Task: estimate the MACE-MPA-0 (machine-learned potential) result for Li2CdSiSeS2Te (No. 1).
Answer: mixing energy relative to Li2CdSiSe3Te and Li2CdSiS3Te in the Cm structure -2.161 meV/atom

Q: What does DFT (LDA) give for ordered Li2CdSiSe0.5S2.5Te (No. 1) (remark: doubtful: it includes the strain energy of another functional's geometry)?
A: The mixing energy relative to Li2CdSiSe3Te and Li2CdSiS3Te in the Cm structure is -1.056 meV/atom.